First-principles data

Task: estimate the HSE06 (relaxed in HSE06) result for a molecule of O$_{2}$ occupying an interstice of a low-density amorphous InGaZnO$_{4}$ network (mass density 5.53 g/cm³) (site next to a void, relaxing at q = 0 to triplet O$_{2}$ with no O–metal bonds) (remark: a learned potential made the glass; not checked against measurements, and a related check on crystals missed; one site in one model).
Answer: transition level below conduction band (0/-2) 0.59 eV